Calculated properties

a-InGaZnO<sub>4</sub> (cooling rate 3 K/ps), Ga atom (bonded to 4 O; 3.52 Å from the defect) at an O vacancy (charge +2; the missing O was bonded to 1 In, 1 Ga and 2 Zn; nearest metals Zn at 2.2 Å, In at 2.5 Å, Ga at 2.7 Å, Zn at 3.0 Å and In at 3.5 Å)
functional: HSE06 on r2SCAN geometries
remark: such values missed their lab check; a learned potential made the glass; includes a lasting rearrangement of the glass
gallium-71 quadrupolar coupling C_Q: 22.0 MHz